Computed values

Task: estimate the DFT-HSE06 result for Na2AgRhO4 (P2/m, #10).
Answer: computed band gap 0.00 eV

Q: What does r²SCAN+rVV10 give for C5H7Cl3O (P21/c, #14)?
A: The mean Bader charge (C) is 0.25 e, the mean Bader charge (H) is 0.07 e, the mean Bader charge (O) is -1.23 e and the mean Bader charge (Cl) is -0.18 e.

Q: What does DFT-r2SCAN give for LiCm5S8 (I-4)?
A: The electron density of states mass is 0.48 m_e, the effective density of conduction states at 300 K is 8.5e+18 per cm³, the distance to the next conduction band of its spin is 0.31 eV, the distance to the conduction bottom of the other spin is 0.11 eV, the hole mass is 0.56 m_e and the hole density of states mass is 0.63 m_e.

Q: What does DFT-r2SCAN give for Sc2Pd5Au (Pbam)?
A: The interband ε2 (0.5 eV) is 8.3, the interband ε2 (0.75 eV) is 5.9, the interband ε2 (1 eV) is 2.8, the interband ε2 (1.25 eV) is 5.3, the interband ε2 (1.5 eV) is 16 and the interband ε2 (2 eV) is 35.